DFT results

crystal  symmetry  case  theory  quadrupole coupling eQVzz/h of ²⁷Al [MHz]  net spin on the atom (in its Voronoi cell) [electrons]
α-Al2O3  R-3c  Be on Al's site, charge 0, spin 1/2, about C1 symmetry, nucleus: Al with 6 O at 1.85 to 1.96 Å, 1.9 Å from the atom with the most spin  r2SCAN on HSE06 geometries  -2.14  -0.005
AlN  -  Hf-Hf pair (Hf_Al–Hf_Al), charge +1, spin 1/2, about Cs symmetry, nucleus: Al with 4 N at 1.86 to 1.90 Å, 3.15 Å from the atom with the most spin, mean of 2 alike  DD-PBE0 on HSE06 geometries  -3.65  0.005